First-principles data

With GFN1-xTB (tight binding), we obtain for Ge3C (P3m1) a density of states within about 0.2 eV of the Fermi energy of 0.134 states/eV per atom, a VRH shear modulus G of 31.56 GPa, an E_Hill of 85.22 GPa, an elastic stiffness coefficient c11 of 128.8 GPa, an elastic stiffness coefficient c12 of 82.52 GPa and an elastic stiffness coefficient c13 of 57.38 GPa.
With LDA, we obtain for Al2Cu (P-3m1) (+2% biaxial strain in the (0001) plane) a density of states within about 0.2 eV of the Fermi energy of 0.230 states/eV per atom and an average in-plane stress (tensile positive) of 3.254 GPa.
With WC, we obtain for a 2D sheet of TaWS2Se2 a density of states within about 0.2 eV of the Fermi energy of 0.398 states/eV per atom.
Calculations on HgMnSSe (P3m1) with WC (remark: not the ground state; doubtful) yield a density of states within about 0.2 eV of the Fermi energy of 0.034 states/eV per atom and a spin polarization around the Fermi energy of 50.47 %.
Calculations on hexagonal close-packed lithium with PBE yield a density of states within about 0.2 eV of the Fermi energy of 0.489 states/eV per atom.
Calculations on a 2D sheet of titanium tribromide (on the lattice of TiCl3) with PBEsol yield a density of states within about 0.2 eV of the Fermi energy of 0.581 states/eV per atom and a maximum atom-resolved spin moment of 0.710 μ_B.
With rev-vdW-DF2, we obtain for PtSn4 (Ccce) (+0.5% biaxial strain in the (001) plane) a density of states within about 0.2 eV of the Fermi energy of 0.351 states/eV per atom, a strain energy per atom of 0.353 meV atom⁻¹ and an average in-plane stress (tensile positive) of 0.566 GPa.
With r²SCAN, we obtain for GeSi3C (Cm) a density of states within about 0.2 eV of the Fermi energy of 0.034 states/eV per atom.
With MS2, we obtain for Si7C (Amm2) (-3.6% biaxial strain in the (001) plane) a density of states within about 0.2 eV of the Fermi energy of 0.065 states/eV per atom.
With WC, we obtain for Ta2NbC3 (P-3m1) a density of states within about 0.2 eV of the Fermi energy of 0.319 states/eV per atom.
With LAK, we obtain for TiWVC2 (R3m) (+3.6% biaxial strain in the (0001) plane) a density of states within about 0.2 eV of the Fermi energy of 0.362 states/eV per atom.
With r²SCAN, we obtain for B3N2Sb (P3m1) a density of states within about 0.2 eV of the Fermi energy of 0.145 states/eV per atom.
With PBE, we obtain for Ru2IrNi (Pmm2) (+1.5% uniaxial strain along [100], other dimensions held) a density of states within about 0.2 eV of the Fermi energy of 1.278 states/eV per atom, a mean Fermi velocity ⟨vF⟩ of 2.944 10⁵ m/s, a strain energy per atom of 4.304 meV atom⁻¹ and an applied uniaxial stress (σ > 0 for tension) of 6.904 GPa.
Calculations on stannite copper manganese tin selenide with RPBE yield a density of states within about 0.2 eV of the Fermi energy of 0.187 states/eV per atom, a spin polarization around the Fermi energy of 10.00 % and a maximum atom-resolved spin moment of 3.969 μ_B.
Calculations on Co3Sn3Si (Cm) (-1% biaxial strain in the (001) plane) with PBEsol yield a density of states within about 0.2 eV of the Fermi energy of 0.598 states/eV per atom, a strain energy per atom of 1.753 meV atom⁻¹ and an average in-plane stress (tensile positive) of -1.810 GPa.
With LDA, we obtain for ordered Ti0.5Zr0.5Ge (Cmmm) (at 5 GPa) a density of states within about 0.2 eV of the Fermi energy of 0.495 states/eV per atom.